First-principles data

ZnInGaO₄ (R3m, rhombohedral), Be_Ga defect, with the pure elements as reservoirs by HSE06 (remark: not checked against measurements) → formation energy for EF in the middle of the band gap 0.94 eV, q minimizing the formation energy E_f(q) at EF = Eg/2 above the VBM -1 e, formation energy at the VBM for charge state +1 0.36 eV, formation energy at the VBM for charge state 0 1.15 eV, formation energy at the VBM for charge state -1 2.45 eV
B-Nb₂O₅ (C2/c, monoclinic), Cuᵢ defect, with the pure elements as reservoirs by HSE06 (remark: a lower state may be missing; not checked against measurements) → formation energy for EF in the middle of the band gap -0.66 eV, q minimizing the formation energy E_f(q) at EF = Eg/2 above the VBM 2 e, formation energy at the VBM for charge state +4 -6.01 eV, formation energy at the VBM for charge state +3 -5.83 eV, formation energy at the VBM for charge state +2 -4.83 eV, formation energy at the VBM for charge state +1 -2.24 eV
ordered GeSe₀.₇₅S₀.₂₅ (P1̄, triclinic), Cᵢ defect, an ordered alloy, with the pure elements as reservoirs by rev-vdW-DF2 with HSE06 band edges (remark: a lower state may be missing; not checked against measurements) → formation energy for EF in the middle of the band gap 2.87 eV, q minimizing the formation energy E_f(q) at EF = Eg/2 above the VBM -2 e
cuprite Cu₂O, Ni_Cu defect, with the pure elements as reservoirs by rev-vdW-DF2 with HSE06 band edges (remark: not checked against measurements) → formation energy for EF in the middle of the band gap 0.52 eV, q minimizing the formation energy E_f(q) at EF = Eg/2 above the VBM 0.00 e
CdI2-type HfS₂, Zn_Hf defect, with the pure elements as reservoirs by HSE06 (remark: a hybrid suits this metal reservoir poorly; not checked against measurements) → formation energy for EF in the middle of the band gap 5.14 eV, q minimizing the formation energy E_f(q) at EF = Eg/2 above the VBM -2 e, formation energy at the VBM for charge state 0 5.82 eV, formation energy at the VBM for charge state -2 6.98 eV
cubic Sc₂O₃ (Ia3̄, cubic), Cl_O defect, with the pure elements as reservoirs by rev-vdW-DF2 with HSE06 band edges (remark: not converged with the cell's size; not checked against measurements) → formation energy for EF in the middle of the band gap 3.30 eV, q minimizing the formation energy E_f(q) at EF = Eg/2 above the VBM 1 e
α-quartz GeO2 (P3121), Sb on Ge's site, with the pure elements as reservoirs by rev-vdW-DF2 with HSE06 band edges (remark: not checked against measurements) → formation energy for EF in the middle of the band gap 1.52 eV, q minimizing the formation energy E_f(q) at EF = Eg/2 above the VBM 1 e
YAl₃N₄ (Cm, monoclinic), B_Y defect, an ordered alloy, with the pure elements as reservoirs by rev-vdW-DF2 with HSE06 band edges (remark: not checked against measurements) → formation energy for EF in the middle of the band gap 0.66 eV, q minimizing the formation energy E_f(q) at EF = Eg/2 above the VBM 0.00 e
Dy₂O₃ (Ia3̄, cubic), Ta_Dy defect, on the 24d site with 6 O neighbours at a mean 2.28 Å, with the pure elements as reservoirs by HSE06 (remark: a hybrid suits this metal reservoir poorly; the guest's 4f shell is frozen; not checked against measurements) → formation energy for EF in the middle of the band gap 0.43 eV, q minimizing the formation energy E_f(q) at EF = Eg/2 above the VBM 2 e, formation energy at the VBM for charge state +2 -5.04 eV, formation energy at the VBM for charge state +1 -0.41 eV, formation energy at the VBM for charge state 0 4.33 eV, formation energy at the VBM for charge state -1 9.51 eV
beta-Ga₂O₃ (C2/m, monoclinic), Naᵢ defect, with the pure elements as reservoirs by HSE06 (remark: a lower state may be missing; not checked against measurements) → formation energy for EF in the middle of the band gap 0.45 eV, q minimizing the formation energy E_f(q) at EF = Eg/2 above the VBM 1 e, formation energy at the VBM for charge state +1 -1.67 eV
ordered Hf₀.₅Zr₀.₅O₂ (P1̄, triclinic), Alᵢ defect, an ordered alloy, with the pure elements as reservoirs by HSE06 (remark: a lower state may be missing; not checked against measurements) → formation energy for EF in the middle of the band gap -1.13 eV, q minimizing the formation energy E_f(q) at EF = Eg/2 above the VBM 3 e, formation energy at the VBM for charge state +3 -9.31 eV, formation energy at the VBM for charge state +1 -0.46 eV
wurtzite BeO, Niᵢ defect, with the pure elements as reservoirs by rev-vdW-DF2 with HSE06 band edges (remark: a lower state may be missing; not checked against measurements) → formation energy for EF in the middle of the band gap 8.62 eV, q minimizing the formation energy E_f(q) at EF = Eg/2 above the VBM 0.00 e
zinc-blende SiC, Pd_C defect, with the pure elements as reservoirs by HSE06 (remark: a hybrid suits this metal reservoir poorly; not checked against measurements) → formation energy for EF in the middle of the band gap 3.51 eV, q minimizing the formation energy E_f(q) at EF = Eg/2 above the VBM 2 e, formation energy at the VBM for charge state +2 1.29 eV, formation energy at the VBM for charge state +1 2.96 eV, formation energy at the VBM for charge state 0 4.96 eV
h-BN (P6₃/mmc, hexagonal), Asᵢ defect, with the pure elements as reservoirs by HSE06 (remark: a lower state may be missing; not checked against measurements) → formation energy for EF in the middle of the band gap 6.22 eV, q minimizing the formation energy E_f(q) at EF = Eg/2 above the VBM 0.00 e, formation energy at the VBM for charge state +3 3.09 eV, formation energy at the VBM for charge state +2 3.26 eV, formation energy at the VBM for charge state +1 4.01 eV, formation energy at the VBM for charge state 0 6.22 eV
ordered Ga₀.₁₂₅Al₀.₈₇₅N (Cm, monoclinic), Cr_Ga defect, an ordered alloy, with the pure elements as reservoirs by r2SCAN with HSE06 band edges (remark: not checked against measurements) → formation energy for EF in the middle of the band gap 1.11 eV, q minimizing the formation energy E_f(q) at EF = Eg/2 above the VBM 1 e
ordered Ge₀.₂₅Si₀.₇₅ (P4̄m2, tetragonal), Asᵢ defect, an ordered alloy, with the pure elements as reservoirs by r2SCAN with HSE06 band edges (remark: a lower state may be missing; not checked against measurements) → formation energy for EF in the middle of the band gap 3.83 eV, q minimizing the formation energy E_f(q) at EF = Eg/2 above the VBM 0.00 e